DFT results

| Formula | System | Method | Remark | Reaction barrier from the adsorbed state [eV] |
|---|---|---|---|---|
| amorphous SiO2 with 4.1 OH per nm² | reaction O-H* + AlMe2(OiPr) → O-AlMe(OiPr)* + CH4 (AlMe2(OiPr) = isopropoxodimethylaluminium), 1.45 nm² cell | optB88-vdW//r²SCAN+rVV10 | r2SCAN+rVV10 missed its lab check on barriers; one patch of a glass that a learned potential made; the adsorbed and transition states count from slightly different forms of the surface; the slab has a lower form | 0.79 |